La on the Ba site (La_Ba) in ordered Ba₀.₅Sr₀.₅Ge (#26) (1 out of 8) was studied in PET-MAD-S 1.6 (machine-learned potential), where its substitution energy equals -0.30 eV.
V substituting for Mo in TaNbMoCr (F-43m) (1 in 8) was studied in r2SCAN+SOC (remark: doubtful: it includes the strain energy of another functional's geometry), where its substitution energy equals 0.31 eV.
Hf on the Ca site (Hf_Ca) in Ca1 Ir1 La1 (#62) (1 out of 8) was studied in DFT-HSE06 (remark: doubtful: it includes the strain energy of another functional's geometry), where its substitution energy equals 0.42 eV.
Within DFT-r2SCAN, Li substituting for Ti in B11 TiAu (P4/nmm) (1 in 16) is found to have a substitution energy of 1.29 eV.